GdCo5 (P6/mmm) was studied in r²SCAN, where its E_hull equals 0.0 meV/atom, its DOS at EF equals 0.86 per eV per atom and its unenhanced Sommerfeld coefficient γ equals 12.18 mJ/(mol K²). La20Fe8C12Te7 (No. 225) was studied in r²SCAN, where its E_hull equals 0.0 meV/atom, its cohesive energy of the solid equals 5.53 eV atom⁻¹, its density ρ equals 6.29 g/cc and its ΔHf (incl. SOC) equals -0.777 eV atom⁻¹. Within r²SCAN, Nb5MoMn4 (P4/mmm) is found to have an E_hull of 87 meV/atom. Within r2SCAN+rVV10, NaBa3O2 (No. 63) is found to have an E_hull of 51 meV/atom, a DOS at EF of 0.25 per eV per atom and an unenhanced Sommerfeld coefficient γ of 3.48 mJ/(mol K²). Within r²SCAN, Sr3Ru(CN)3 (No. 176) is found to have an E_hull of 0.0 meV/atom and a cohesive energy of the solid of 5.57 eV atom⁻¹. TiNbMn2 (No. 123) was studied in r²SCAN, where its E_hull equals 50 meV/atom. Within r²SCAN, VPdAl2 (P4/mmm) is found to have an E_hull of 61 meV/atom. Within r²SCAN, Ca2LaPd (No. 63) is found to have an E_hull of 30 meV/atom, a cohesive energy of the solid of 3.45 eV atom⁻¹, a DOS at EF of 0.80 per eV per atom and an unenhanced Sommerfeld coefficient γ of 7.56 mJ/(mol K²). Within r2SCAN+rVV10, Na3LiU2Se6 (C2/m) is found to have an E_hull of 3 meV/atom. Ca5Si2P (I4/mcm) was studied in r²SCAN, where its E_hull equals 30 meV/atom and its cohesive energy of the solid equals 3.66 eV atom⁻¹. Ba4Ga4Al (No. 86) was studied in r²SCAN, where its E_hull equals 103 meV/atom, its DOS at EF equals 0.34 per eV per atom and its unenhanced Sommerfeld coefficient γ equals 7.11 mJ/(mol K²). Within r²SCAN, Sm2Co5B2 (Cmcm) is found to have an E_hull of 68 meV/atom. Cr2MnAl (No. 216) was studied in r²SCAN, where its E_hull equals 54 meV/atom, its cohesive energy of the solid equals 3.56 eV atom⁻¹, its DOS at EF equals 0.43 per eV per atom, its unenhanced Sommerfeld coefficient γ equals 4.08 mJ/(mol K²) and its density ρ equals 5.46 g/cc. lacunar spinel GaMo4Se8 was studied in r²SCAN, where its E_hull equals 13 meV/atom. Within r²SCAN, AgIn5 (P4/mmm) is found to have an E_hull of 47 meV/atom. Within r2SCAN+U+rVV10, V6O5F19 (P1) is found to have an E_hull of 15 meV/atom. Within r²SCAN, La4SbN2 (No. 63) is found to have an E_hull of 85 meV/atom, a cohesive energy of the solid of 5.25 eV atom⁻¹, a DOS at EF of 0.45 per eV per atom, an unenhanced Sommerfeld coefficient γ of 7.49 mJ/(mol K²), a density ρ of 6.81 g/cc and a ΔHf (incl. SOC) of -1.270 eV atom⁻¹. Y5AlGe2 (No. 140) was studied in r²SCAN, where its E_hull equals 36 meV/atom, its cohesive energy of the solid equals 4.70 eV atom⁻¹, its DOS at EF equals 0.49 per eV per atom, its unenhanced Sommerfeld coefficient γ equals 9.36 mJ/(mol K²) and its density ρ equals 4.90 g/cc. Within r²SCAN, Zr4PtGa (No. 124) is found to have an E_hull of 15 meV/atom, a cohesive energy of the solid of 5.88 eV atom⁻¹, a DOS at EF of 0.83 per eV per atom, an unenhanced Sommerfeld coefficient γ of 11.76 mJ/(mol K²) and a density ρ of 8.54 g/cc. Within r²SCAN, Y3GaN (No. 63) is found to have an E_hull of 39 meV/atom, a cohesive energy of the solid of 5.08 eV atom⁻¹, a DOS at EF of 0.37 per eV per atom and an unenhanced Sommerfeld coefficient γ of 4.35 mJ/(mol K²). Within r2SCAN+rVV10, K3NpZr2Te6 (No. 2) is found to have an E_hull of 24 meV/atom. Within r²SCAN, Nb3CrMn2 (P4/mmm) is found to have an E_hull of 93 meV/atom. Ag2CdF6 (No. 2) was studied in r²SCAN, where its E_hull equals 48 meV/atom. Mg2HfPt3 (P-3m1) was studied in r²SCAN, where its E_hull equals 24 meV/atom. Sc6AgC4 (No. 63) was studied in r²SCAN, where its E_hull equals 93 meV/atom, its cohesive energy of the solid equals 5.72 eV atom⁻¹, its DOS at EF equals 0.27 per eV per atom, its unenhanced Sommerfeld coefficient γ equals 7.2 mJ/(mol K²) and its density ρ equals 4.15 g/cc. Within r²SCAN, ScAuZn (No. 187) is found to have an E_hull of 37 meV/atom. Ca2NbO4 (No. 55) was studied in r²SCAN, where its E_hull equals 71 meV/atom, its cohesive energy of the solid equals 6.23 eV atom⁻¹ and its density ρ equals 4.44 g/cc. (O2)RhF6 (No. 2) was studied in r2SCAN+rVV10, where its E_hull equals 0.0 meV/atom, its cohesive energy of the solid equals 3.05 eV atom⁻¹, its DOS at EF equals 0.27 per eV per atom, its unenhanced Sommerfeld coefficient γ equals 5.85 mJ/(mol K²) and its density ρ equals 3.49 g/cc. CeHoZn2As2O2 (No. 99) was studied in r²SCAN (remark: 4f levels left out), where its E_hull equals 9 meV/atom. Within r²SCAN, Sm2O2Se (No. 164) is found to have an E_hull of 0.0 meV/atom. Er6CoTe2 (No. 38) was studied in r2SCAN+rVV10, where its E_hull equals 10 meV/atom. Within r²SCAN, TiTaMn4 (F-43m) is found to have an E_hull of 46 meV/atom.